First-principles data

Q: What does PBEsol ΔSCF on r2SCAN+rVV10 geometries give for a surface N atom (bonded to 3 Ti, and to Ti of the adsorbate; level with the adsorbate-free surface's top heavy atom) beside the adsorbed product of the step N-H* + TiCl4 → N-TiCl3* + HCl on (111) surface of TiN with a full NH overlayer where the next nitrogen layer would lie (areal coverage of 1.08 per square nanometer) (remark: its lab check passed, but had no case like this; an idealized termination; the product may have lower forms)?
A: The nitrogen 1s electron binding energy below the Fermi level after calibration against a single experimental peak is 396.29 eV and the ΔBE(N 1s) vs. the substrate peak is -1.14 eV.